Relaxed structures from a DFT study of Cu on Al's site in LaAlO3 (R-3c)

They can include metastable forms and reference structures, such as a clean host or a free molecule. Learned potentials proposed many of the starting structures, and made any amorphous part.

A periodic cell (Al31CuLa32O96, charge +2), relaxed in HSE06:
160
Lattice="0 0 -13.1112 0 -12.3987 4.3704 -10.7376 6.1994 4.3704" pbc="T T T"
O -1.437 -0.522 -12.046
O -1.248 -2.163 -9.864
O -2.847 -0.012 -9.851
O -1.258 -7.118 -9.832
La -2.688 -4.67 -9.821
O -0.167 -4.646 -9.838
O -3.937 -2.499 -9.823
La 0 0 -9.813
O -6.628 2.184 -9.83
La -8.013 4.606 -9.841
Al -2.682 -7.751 -8.74
Al -0.003 -3.094 -8.749
O -1.417 -8.694 -7.656
O -1.438 -3.719 -7.663
O -5.186 -1.546 -7.651
O -6.799 0.628 -7.653
O -1.43 0.626 -7.65
O -4.109 0.924 -7.658
O -9.572 5.219 -7.665
O -2.508 -6.206 -7.642
La 0 -6.181 -7.644
O -4.123 -4.034 -7.637
La -2.685 -1.548 -7.634
O -7.885 3.114 -7.645
La -5.353 3.09 -7.645
Al -8.01 -4.61 -6.594
Al -2.684 -4.649 -6.554
Al -5.367 0 -6.559
Al 0 0 -6.556
Al -0.013 -9.243 -6.519
O -1.244 -10.235 -5.487
O -3.935 -9.929 -5.472
O -5.53 -7.748 -5.465
La -2.699 -7.736 -5.45
O -0.191 -7.738 -5.455
O -3.939 -5.572 -5.453
O -6.636 -5.271 -5.473
O -1.25 -5.263 -5.467
O -8.233 -3.124 -5.452
La -5.352 -3.091 -5.468
O -2.85 -3.095 -5.457
La -0.002 -3.099 -5.478
La -10.72 -3.044 -5.47
O -6.625 -0.934 -5.468
O -1.252 -0.924 -5.455
O -9.31 -0.637 -5.466
O -3.935 -0.617 -5.457
La -8.053 1.539 -5.46
O -5.551 1.55 -5.471
O -9.3 3.737 -5.479
Al -2.678 -10.85 -4.378
Al -5.371 -6.201 -4.37
Al 0 -6.2 -4.371
Al -8.053 -1.553 -4.372
Al -2.681 -1.545 -4.364
Al -5.369 3.099 -4.371
O -2.505 -9.296 -3.29
O -4.125 -7.125 -3.267
O -6.825 -6.827 -3.293
O -1.437 -6.813 -3.274
O -10.475 -4.696 -3.301
O -5.21 -4.651 -3.281
La -2.694 -4.655 -3.282
La -7.997 -4.637 -3.272
O -6.797 -2.466 -3.273
O -1.417 -2.474 -3.257
O -9.496 -2.184 -3.277
O -4.111 -2.175 -3.278
O -7.886 0 -3.287
La -5.388 -0.007 -3.292
O -2.501 0.002 -3.253
La 0 0 -3.299
O -9.488 2.182 -3.28
O -4.137 2.163 -3.282
O -6.81 2.484 -3.283
La -8.055 4.648 -3.264
O -10.568 4.651 -3.285
Al -2.683 -7.75 -2.184
Al -5.369 -3.1 -2.186
Al -8.054 1.55 -2.188
Al -2.74 1.567 -2.223
Al -7.997 -7.767 -2.149
O -0.169 -10.851 -1.087
La -2.682 -10.848 -1.108
O -3.927 -8.684 -1.089
O -6.6 -8.363 -1.089
O -1.25 -8.382 -1.092
O -8.237 -6.202 -1.119
La -5.349 -6.193 -1.08
O -2.852 -6.2 -1.085
La 0 -6.218 -1.098
O -6.627 -4.025 -1.094
O -1.241 -4.016 -1.095
O -9.32 -3.726 -1.115
O -3.94 -3.734 -1.099
La -2.74 -1.563 -1.1
La -8.043 -1.545 -1.089
O -5.527 -1.549 -1.091
O -0.262 -1.504 -1.07
O -9.301 0.613 -1.098
O -3.912 0.627 -1.079
O -6.612 0.925 -1.105
O -8.232 3.096 -1.082
La -5.384 3.109 -1.098
Al -8.056 -4.655 -0.008
Al -2.685 -4.647 0
Al -5.366 0.001 -0.002
Cu 0 0 -0.001
Al -8.059 4.65 0.006
O -1.438 -9.937 1.107
O -5.186 -7.75 1.099
La -2.684 -7.739 1.088
O -6.802 -5.583 1.085
O -1.427 -5.563 1.095
O -9.485 -5.276 1.083
O -4.112 -5.266 1.096
La -0.017 -3.156 1.099
La -10.735 -3.101 1.106
O -7.887 -3.105 1.086
La -5.385 -3.109 1.096
O -2.504 -3.076 1.08
O -9.487 -0.937 1.095
O -4.101 -0.929 1.101
O -6.798 -0.628 1.081
O -10.546 1.538 1.083
La -8.038 1.537 1.078
O -5.207 1.548 1.093
O -6.803 3.729 1.1
O -9.493 4.035 1.115
Al -10.725 3.043 2.147
Al -5.37 -6.2 2.187
Al 0 -6.2 2.184
Al -8.053 -1.551 2.182
Al -2.727 -1.59 2.222
Al -5.369 3.099 2.184
O -1.165 -11.419 3.293
O -2.852 -9.314 3.273
O -6.628 -7.124 3.286
O -9.308 -6.826 3.279
O -3.938 -6.828 3.281
La -8.052 -4.652 3.263
O -5.551 -4.654 3.279
O -9.299 -2.481 3.291
O -6.614 -2.166 3.265
O -8.229 0.006 3.27
La -5.377 0.005 3.281
O -9.321 2.494 3.284
Al -10.734 -3.106 4.377
Al -5.369 -3.1 4.37
Al -8.056 1.551 4.369
La -8.05 -1.53 5.449
La -2.724 -10.806 5.469
O -4.109 -8.384 5.458
O -7.89 -6.188 5.479
La -5.36 -6.205 5.458
O -9.49 -4.037 5.493
O -6.8 -3.701 5.451
O -10.57 -1.554 5.466
O -9.479 0.918 5.461
O -9.3 -5.679 7.674

A periodic cell (Al31CuLa32O96, charge +1, net moment 1 μB), relaxed in HSE06:
160
Lattice="0 0 -13.1112 0 -12.3987 4.3704 -10.7376 6.1994 4.3704" pbc="T T T"
O -1.45 -0.586 -12.017
O -1.23 -2.224 -9.901
La -0.004 -9.301 -9.828
La -2.684 -4.657 -9.828
O -0.135 -4.693 -9.774
La -5.369 -0.001 -9.824
O -2.83 -0.047 -9.771
La -8.052 4.644 -9.825
Al -0.001 -3.1 -8.742
Al -2.684 1.548 -8.743
O -2.534 -6.167 -7.696
O -1.462 -3.687 -7.666
O -5.209 -1.515 -7.697
O -7.897 3.131 -7.692
O -1.447 -8.651 -7.612
La -0.006 -6.199 -7.628
O -4.145 -3.996 -7.601
La -2.691 -1.545 -7.642
O -6.815 0.658 -7.603
O -1.448 0.676 -7.59
O -9.497 0.954 -7.647
O -4.131 0.958 -7.647
La -5.379 3.097 -7.641
O -9.505 5.303 -7.599
Al 0.001 -9.321 -6.571
Al -2.704 -4.639 -6.571
Al -5.369 0 -6.556
Al 0 0 -6.556
Al -8.053 4.649 -6.556
O -1.239 -10.274 -5.475
O -3.922 -9.975 -5.521
La -2.68 -7.748 -5.468
O -3.918 -5.605 -5.457
O -6.603 -5.323 -5.525
O -1.237 -5.263 -5.548
La -5.368 -3.098 -5.473
La -0.001 -3.102 -5.451
O -6.606 -0.962 -5.469
O -1.239 -0.954 -5.464
O -9.291 -0.681 -5.524
O -3.922 -0.653 -5.508
La -8.049 1.548 -5.476
La -2.685 1.539 -5.454
O -9.287 3.693 -5.459
La -10.73 6.192 -5.473
O -5.507 -7.789 -5.407
O -0.193 -7.826 -5.427
O -8.194 -3.144 -5.4
O -2.848 -3.126 -5.423
O -5.529 1.514 -5.414
Al -5.37 -6.2 -4.37
Cu 0 -6.2 -4.371
Al -8.053 -1.549 -4.371
Al -2.685 -1.548 -4.372
Al -5.369 3.099 -4.371
O -7.903 0.05 -3.352
O -2.542 -9.256 -3.341
O -6.823 -6.792 -3.285
O -1.499 -6.767 -3.254
La -8.055 -4.651 -3.272
O -10.573 -4.619 -3.333
O -5.231 -4.608 -3.337
La -2.684 -4.635 -3.291
O -9.499 -2.14 -3.274
O -4.13 -2.144 -3.277
La -5.363 0.003 -3.289
O -2.531 0.035 -3.325
O -6.818 2.519 -3.281
O -10.601 4.691 -3.337
O -4.147 -7.082 -3.21
O -6.815 -2.423 -3.22
O -1.448 -2.438 -3.232
O -9.506 2.225 -3.215
O -4.138 2.204 -3.228
Al -2.702 -7.761 -2.172
Al -5.369 -3.1 -2.186
Al 0 -3.078 -2.171
Al -8.036 1.561 -2.2
Al -2.684 1.55 -2.186
O -1.232 -8.425 -1.157
O -3.922 -3.777 -1.152
O -6.59 0.882 -1.162
O -3.92 -8.719 -1.091
O -6.599 -8.404 -1.144
La -5.375 -6.203 -1.083
O -6.607 -4.056 -1.095
O -1.239 -4.06 -1.098
O -9.289 -3.762 -1.14
La -8.053 -1.565 -1.08
La -2.682 -1.549 -1.1
O -9.238 0.567 -1.117
O -3.914 0.592 -1.087
O -0.136 -10.891 -1.035
O -2.834 -6.25 -1.02
O -8.206 -6.235 -1.046
O -5.506 -1.592 -1.035
O -0.164 -1.581 -1.039
O -8.195 3.056 -1.031
Al -8.052 -4.652 0
Al -2.684 -4.651 -0.001
Al -5.367 0 -0.002
Al 0 0 -0.001
O -5.208 -7.714 1.042
O -2.543 -3.056 1.029
O -5.23 1.589 1.036
La -0.007 -12.392 1.101
O -1.45 -9.893 1.087
La -8.052 -7.739 1.082
La -2.689 -7.748 1.104
O -6.815 -5.547 1.136
O -9.498 -5.246 1.093
O -4.131 -5.239 1.097
La -10.736 -3.098 1.079
O -7.889 -3.074 1.052
La -5.369 -3.102 1.101
O -6.819 -0.595 1.086
La -8.057 1.548 1.097
O -10.544 1.626 1.055
O -6.816 3.775 1.15
O -9.498 4.074 1.103
O -1.446 -5.52 1.152
O -9.5 -0.937 1.176
O -4.135 -0.877 1.153
Al -5.368 -6.2 2.184
Al 0 -6.2 2.184
Al -8.034 -1.561 2.199
Al -2.684 -1.551 2.184
Al -5.369 3.099 2.184
O -1.232 -11.503 3.227
O -9.29 -6.876 3.218
O -3.922 -6.858 3.231
O -6.592 -2.204 3.229
O -9.29 2.451 3.24
La -5.358 -9.297 3.269
O -2.84 -9.331 3.32
O -6.606 -7.158 3.276
O -1.24 -7.154 3.275
La -8.046 -4.655 3.27
O -5.528 -4.685 3.325
O -9.275 -2.513 3.294
O -3.917 -2.515 3.277
La -10.731 -0.001 3.256
O -8.203 -0.033 3.324
O -6.607 2.146 3.277
Al -2.684 -7.75 4.369
Al -8.053 -7.748 4.371
Al -10.736 -3.1 4.37
Al -5.369 -3.1 4.37
Al -8.053 1.55 4.37
O -7.907 -6.153 5.399
O -10.602 -1.508 5.402
La -2.685 -10.844 5.453
O -4.13 -8.346 5.462
La -5.368 -6.199 5.452
O -9.507 -3.976 5.529
O -6.821 -3.685 5.463
La -8.053 -1.543 5.456
La -10.733 3.101 5.456
Al -8.053 -4.65 6.555
O -9.287 -5.614 7.645

A periodic cell (Al31CuLa32O96, net moment 2 μB), relaxed in HSE06:
160
Lattice="0 0 -13.1112 0 -12.3987 4.3704 -10.7376 6.1994 4.3704" pbc="T T T"
La -2.681 -4.655 -9.832
O -0.181 -4.653 -9.83
O -1.241 -2.166 -9.845
O -2.881 -0.013 -9.814
La 0.001 -0.001 -9.849
La -8.049 4.642 -9.829
Al -2.684 1.548 -8.742
O -2.497 -6.198 -7.65
O -1.442 -3.71 -7.655
O -5.174 -1.547 -7.653
O -1.437 -8.685 -7.649
La -0.001 -6.193 -7.647
O -4.128 -4.042 -7.642
La -2.681 -1.547 -7.646
O -6.805 0.607 -7.65
O -1.437 0.619 -7.643
O -4.121 0.945 -7.643
O -7.854 3.092 -7.642
O -9.487 5.208 -7.618
Al -2.684 -4.649 -6.556
Al -5.368 0 -6.556
Al 0 0 -6.556
Al -0.001 -9.278 -6.542
Al -8.034 4.639 -6.542
O -1.248 -10.243 -5.468
O -3.932 -9.918 -5.469
O -5.551 -7.753 -5.46
La -2.689 -7.75 -5.461
O -0.199 -7.748 -5.456
O -3.922 -5.592 -5.457
O -6.598 -5.258 -5.48
O -1.241 -5.257 -5.469
La -10.733 -3.095 -5.459
O -8.239 -3.105 -5.454
La -5.363 -3.097 -5.465
O -2.874 -3.099 -5.467
La 0 -3.096 -5.466
O -6.615 -0.943 -5.466
O -1.248 -0.937 -5.463
O -9.299 -0.618 -5.471
O -3.932 -0.612 -5.464
La -8.053 1.545 -5.462
O -5.563 1.547 -5.461
La -2.68 1.547 -5.466
O -9.284 3.703 -5.447
Al -5.367 -6.199 -4.372
Al 0 -6.2 -4.371
Al -2.683 -1.551 -4.371
Al -8.052 -1.548 -4.37
Al -10.736 3.1 -4.371
Al -5.369 3.099 -4.371
La -5.363 -9.301 -3.277
O -2.497 -9.293 -3.288
La 0 -9.303 -3.276
O -4.125 -7.135 -3.27
O -6.81 -6.81 -3.285
O -1.442 -6.801 -3.278
La -8.047 -4.65 -3.283
La -2.689 -4.65 -3.28
O -10.506 -4.613 -3.26
O -5.186 -4.648 -3.281
O -6.806 -2.482 -3.273
O -1.436 -2.5 -3.289
O -4.121 -2.163 -3.28
O -9.489 -2.142 -3.269
O -7.862 0.009 -3.289
La -5.372 -0.005 -3.281
O -2.498 -0.001 -3.278
La 0 0 -3.263
O -9.497 2.163 -3.266
O -4.134 2.156 -3.276
O -6.812 2.498 -3.28
O -10.557 4.652 -3.283
La -8.058 4.652 -3.276
Al -2.684 -7.75 -2.186
Al -5.369 -3.1 -2.186
Al 0.001 -3.122 -2.201
Al -8.053 1.55 -2.186
Al -2.703 1.56 -2.2
O -0.18 -10.852 -1.089
O -3.925 -8.698 -1.092
O -6.603 -8.356 -1.096
O -1.24 -8.363 -1.106
O -8.239 -6.199 -1.094
La -5.365 -6.195 -1.091
O -2.875 -6.209 -1.083
O -1.248 -4.058 -1.103
O -6.616 -4.037 -1.092
O -9.301 -3.7 -1.083
O -3.931 -3.718 -1.099
O -5.552 -1.552 -1.09
O -0.231 -1.587 -1.112
La -8.048 -1.549 -1.092
La -2.691 -1.55 -1.089
O -9.295 0.601 -1.094
O -3.928 0.61 -1.087
O -6.612 0.935 -1.102
O -8.24 3.093 -1.084
La -5.374 3.101 -1.095
Al -0.001 -9.3 -0.001
Al -2.685 -4.652 -0.002
Al -8.054 -4.649 -0.001
Al -5.371 -0.001 0
Cu 0 0 -0.001
Al -8.053 4.65 -0.001
O -1.453 -9.903 1.075
O -5.174 -7.747 1.089
La -2.684 -7.745 1.09
O -6.805 -5.588 1.092
O -1.438 -5.582 1.099
O -9.489 -5.263 1.091
O -4.123 -5.257 1.094
O -7.864 -3.101 1.095
La -5.374 -3.103 1.093
O -2.498 -3.095 1.082
La -0.004 -3.105 1.087
O -9.496 -0.943 1.097
O -4.139 -0.942 1.108
O -6.815 -0.608 1.085
O -1.491 -0.586 1.114
O -10.539 1.548 1.084
La -8.048 1.55 1.09
O -5.186 1.553 1.088
O -6.806 3.718 1.097
O -9.489 4.043 1.096
Al -5.369 -6.2 2.184
Al 0 -6.2 2.184
Al -8.053 -1.551 2.185
Al -2.702 -1.562 2.199
Al -5.369 3.099 2.184
O -1.25 -11.408 3.246
O -2.883 -9.292 3.271
O -6.616 -7.145 3.271
O -1.247 -7.137 3.278
O -9.3 -6.82 3.271
O -3.932 -6.807 3.278
La -8.056 -4.653 3.274
O -5.563 -4.653 3.281
O -9.295 -2.49 3.283
O -3.928 -2.504 3.281
O -6.609 -2.158 3.27
La -10.736 -0.007 3.275
O -8.24 -0.002 3.278
La -5.371 0.002 3.279
O -6.617 2.161 3.277
O -9.3 2.485 3.277
Al -2.685 -7.748 4.369
Al -5.369 -3.1 4.37
Al -8.052 1.548 4.371
O -7.856 -6.187 5.442
La -2.688 -10.842 5.457
O -4.121 -8.361 5.462
La -5.366 -6.202 5.46
O -9.496 -4.034 5.473
O -6.81 -3.696 5.458
O -10.556 -1.547 5.458
La -8.056 -1.545 5.46
O -9.49 0.937 5.461
Al -8.035 -4.638 6.54
O -9.247 -5.614 7.625

A periodic cell (Al31CuLa32O96, charge -1, net moment 1 μB), relaxed in HSE06:
160
Lattice="0 0 -13.1112 0 -12.3987 4.3704 -10.7376 6.1994 4.3704" pbc="T T T"
Al -0.005 -6.198 -10.92
O -0.161 -4.622 -9.877
O -1.216 -2.123 -9.87
O -2.849 0.037 -9.885
O -1.231 -7.122 -9.808
La -2.694 -4.631 -9.785
O -3.92 -2.438 -9.803
La -5.358 0.012 -9.834
O -6.596 2.188 -9.792
Al -2.684 1.55 -8.742
Al -8.053 1.557 -8.736
O -1.432 -3.682 -7.751
O -1.442 -8.741 -7.656
O -4.307 -4.051 -7.742
O -4.145 0.911 -7.7
O -2.479 -6.298 -7.632
La -5.36 -6.185 -7.643
La -0.024 -6.194 -7.614
O -5.221 -1.56 -7.614
La -2.698 -1.578 -7.64
O -6.827 0.597 -7.645
O -1.459 0.581 -7.646
O -7.871 3.071 -7.596
La -5.37 3.094 -7.649
O -9.515 5.221 -7.647
Al -5.365 -9.294 -6.554
Cu -2.684 -4.65 -6.556
Al -5.375 0.007 -6.558
Al -0.004 -0.005 -6.559
Al -8.053 4.649 -6.556
O -3.91 -9.88 -5.467
La -8.05 -7.74 -5.465
O -5.552 -7.734 -5.491
La -2.67 -7.721 -5.473
O -0.148 -7.739 -5.499
O -6.599 -5.229 -5.487
La -10.733 -3.09 -5.461
O -8.228 -3.071 -5.502
La -5.345 -3.105 -5.498
La -0.009 -3.114 -5.47
O -2.89 -3.001 -5.481
O -9.287 -0.592 -5.466
O -3.926 -0.558 -5.456
La -8.054 1.546 -5.459
O -5.546 1.59 -5.512
O -1.223 -10.211 -5.413
O -9.276 -5.56 -5.41
O -3.936 -5.617 -5.361
O -1.062 -5.248 -5.371
O -6.602 -0.905 -5.422
O -1.228 -0.901 -5.419
O -9.269 3.732 -5.414
Al -5.38 -6.209 -4.36
Al -8.053 -1.55 -4.371
Al -2.686 -1.536 -4.362
Al -10.726 3.109 -4.382
Al -5.369 3.1 -4.369
La -0.01 -9.311 -3.278
O -1.449 -6.861 -3.31
O -6.837 -6.831 -3.328
La -2.675 -4.668 -3.328
La -8.053 -4.646 -3.283
O -6.819 -2.508 -3.276
O -1.44 -2.531 -3.281
O -9.504 -2.194 -3.32
O -4.137 -2.177 -3.305
La -5.373 -0.009 -3.281
La -0.001 -0.015 -3.28
O -9.508 2.129 -3.255
O -4.146 2.122 -3.273
O -6.83 2.46 -3.332
O -10.554 4.634 -3.251
La -8.056 4.64 -3.277
O -2.519 -9.337 -3.228
O -4.153 -7.176 -3.243
O -10.56 -4.69 -3.23
O -5.207 -4.677 -3.236
O -7.878 -0.029 -3.24
O -2.504 -0.033 -3.23
Al -2.682 -7.754 -2.179
Al -10.731 -3.107 -2.184
Al -5.363 -3.101 -2.193
Al -8.038 1.544 -2.178
Al -2.684 1.55 -2.186
La -2.681 -10.842 -1.093
O -0.168 -10.82 -1.136
O -6.591 -8.32 -1.095
O -1.229 -8.343 -1.093
La -10.736 -6.193 -1.094
O -8.236 -6.171 -1.146
La -5.356 -6.189 -1.096
O -2.839 -6.171 -1.133
La -0.003 -6.194 -1.083
O -6.599 -4.007 -1.054
O -9.279 -3.696 -1.097
O -3.917 -3.694 -1.098
La -8.038 -1.559 -1.096
La -2.681 -1.557 -1.097
O -5.533 -1.523 -1.132
O -0.172 -1.511 -1.147
O -6.559 0.973 -1.116
O -8.209 3.128 -1.132
O -3.905 -8.66 -1.032
O -1.226 -3.996 -1.035
O -9.198 0.614 -1.005
O -3.894 0.636 -1.043
Al -0.007 -9.302 0.004
Al -8.053 -4.657 -0.006
Al -2.684 -4.65 -0.001
Al -10.684 -0.019 0.037
Al -5.362 0.003 -0.005
Al 0 -0.001 -0.003
Al -8.053 4.649 -0.001
O -1.474 -9.935 1.041
O -9.51 -5.288 1.049
O -4.142 -5.303 1.034
O -6.83 -0.636 1.035
O -1.464 -0.639 1.03
O -5.196 -7.788 1.145
La -2.687 -7.742 1.096
O -6.827 -5.64 1.06
O -1.451 -5.605 1.097
O -7.875 -3.139 1.136
La -5.365 -3.105 1.082
O -2.529 -3.128 1.132
La -0.012 -3.11 1.095
O -9.503 -0.997 1.11
O -4.139 -0.956 1.091
O -5.2 1.521 1.135
La -2.688 1.543 1.092
La -8.039 1.552 1.099
O -6.816 3.692 1.094
O -9.5 3.998 1.051
O -10.512 1.493 1.209
Al -5.379 -6.194 2.174
Al -8.053 -1.55 2.185
Al -2.686 -1.546 2.177
Al -10.727 3.094 2.195
O -2.865 -9.266 3.229
O -5.594 -4.592 3.16
O -8.231 0.039 3.233
O -1.222 -11.421 3.272
La -5.368 -9.284 3.278
O -6.606 -7.098 3.318
O -9.29 -6.792 3.275
O -3.929 -6.769 3.28
La -8.067 -4.651 3.27
O -9.277 -2.464 3.334
O -6.604 -2.103 3.259
O -9.279 2.541 3.309
Al -5.422 -3.081 4.332
Al -2.682 -7.763 4.361
O -4.14 -8.398 5.418
O -6.908 -3.714 5.374
O -9.507 0.907 5.423
O -7.897 -6.227 5.502
O -9.547 -4.073 5.485
O -10.573 -1.576 5.501
La -8.068 -1.541 5.465
Al -8.068 -4.644 6.547
